Q: What does RPBE ΔSCF on r²SCAN+rVV10 geometries give for an S atom (bonded to H and C, and to Cu of the surface) of intact adsorbed HexSH on clean Cu(111) (adsorption density 0.67 nm⁻²) (remark: its lab check passed, but had no case like this)?
A: The S 2p3/2 core-level binding energy (CLBE, Fermi-level reference, aligned to one measured peak) is 163.60 eV.

Q: What does LAK on r²SCAN geometries give for an In atom (bonded to 5 O at 2.09 to 2.22 Å) in amorphous indium-zinc oxide (5:1 In:Zn) (defect-free quenched configuration #3) (remark: such values missed their lab check, which had only other elements; a learned potential made the glass)?
A: The nuclear quadrupole interaction constant C_Q(¹¹⁵In) is 246 MHz.

Q: What does DFT (PBEsol) give for diffusion of the interstitial F along the (101) twin boundary in MnP-type NiSi (remark: not checked against measurements; some host atoms leave their sites in the lowest form)?
A: The E_segr vs the same defect in bulk NiSi (<0 = bound) is -2.34 eV.

Task: estimate the PBEsol on r²SCAN geometries result for vacancy-mediated migration of niobium in titanium diboride (space group P6/mmm, hexagonal) (substitutional on the Ti site, paired with V_Ti) (remark: not checked against measurements; may not be converged with the cell's size).
Answer: solute–vacancy binding enthalpy at 0 K (positive when the pair is bound) 0.26 eV

Task: estimate the DFT-LDA result for an α-In2Se3-type monolayer of Al2SSe2 (S-Al-Se-Al-Se from the bottom) (relaxed from a polar start, fourfold metal below and sixfold above) (remark: not checked against measurements; another form is lower than the polar one).
Answer: computed electronic band gap 1.06 eV

Q: What does HSE06 hybrid DFT give for Si on B's site next to a vacancy of N in h-BN (space group P63/mmc) (at the measured lattice, charge +1, spin 1/2, about C2 symmetry, nucleus: B with 3 N at 1.43 to 1.44 Å, 2.45 Å from the atom with the most spin, mean of 2 alike) (remark: in a test radical the isotropic part was over 25% off the all-electron value)?
A: The ¹¹B Fermi contact term A_iso is 13.7 MHz and the axial part b of the boron-11 hyperfine tensor (where A∥ = a + 2b) is 1.81 MHz.

Q: What does r²SCAN+rVV10 give for 4H-SiC(000-1), with one H on each top C atom, after adsorbing 4.1 HF per nm² (0.98 nm² cell) (remark: a rebuilt layer, which a real surface needn't reach; from a provisional projection; on the hexagonally stacked one of this polytype's two terraces)?
A: The initial mean ICOHP of the Si–C back bonds that survive modification, for surface Si that ends up lifted and bonded to 3 added F is -7.27 eV and the ⟨ICOHP⟩ of intact Si–C back bonds after modification (lifted surface Si carrying 3 added F) is -8.05 eV.

Task: estimate the HSE06 on r²SCAN geometries result for an O atom (neighbours Zn at 1.91 Å (which has 4 O), Zn at 1.93 Å (4 O), Zn at 1.93 Å (4 O), Zn at 2.46 Å (5 O); 3.02 Å from the defect) at interstitial H (charge -1; as H on metal; nearest metals Zn at 1.6 Å, Zn at 1.7 Å, Zn at 2.8 Å, Zn at 3.1 Å and Zn at 3.2 Å) in amorphous indium-zinc oxide (1:3 In:Zn) (remark: such values missed their lab check; a learned potential made the glass; usually not the lowest form at this charge; includes a lasting rearrangement of the glass).
Answer: ¹⁷O QCC (C_Q) 2.03 MHz and EFG asymmetry parameter η 0.81

Q: What does r2SCAN meta-GGA give for an O atom (bonded to 3 Ga; 3.19 Å from the defect) at an O vacancy holding one H (charge -1; as H on metal; the missing O was bonded to 3 Ga; nearest metals Ga at 1.5 Å, Ga at 1.7 Å, Ga at 2.0 Å, Ga at 3.1 Å and Ga at 3.3 Å) in amorphous-phase Ga2O3 (remark: not checked against measurements; a learned potential made the glass; metals trap two of the electrons; without the cell's charged background, about 0.2 eV higher per unit of positive charge; with the core hole its sign may differ)?
A: The O 1s BE shift (initial state only) vs. mean O BE of the defect-free film is -0.22 eV and the initial-state O 1s core-level binding energy shift relative to the same atom in the defect-free structure is -0.39 eV.

Q: What does rev-vdW-DF2 give for ScBr3 adsorbed on Al/Sc-terminated Al3Sc(111) precovered with 16.4 Al per nm² (1.16 nm² cell) (remark: the surface itself rearranges)?
A: The shortest interfacial Sc–Al bond, adsorbate Sc to surface Al is 2.88 Å, the shortest interfacial Br–Al bond, adsorbate Br to surface Al is 2.48 Å and the longest intra-adsorbate Sc-Br bond length is 2.71 Å.

Q: What does rev-vdW-DF2 give for a supported Ag_6 cluster on a single layer of MoSe2 (unreacted with the surface) (remark: the same calculation in r2SCAN+rVV10 missed its lab check; the flat form isn't level)?
A: The heaped or upright minus flat-lying energy difference is -0.17 eV.

Task: estimate the r²SCAN on HSE06 geometries result for the complex formed by a carbon substitutional on nitrogen and a calcium substitutional on aluminum in aluminum nitride (charge +1, spin 1/2, about Cs symmetry, nucleus: C with 3 Al at 1.97 to 1.98 Å and 1 Ca at 2.31 Å, part of the defect, 3.75 Å from the atom with the most spin) (remark: this charge is never the stable one).
Answer: spin-up minus spin-down electron count in the atom's Voronoi cell -0.003 electrons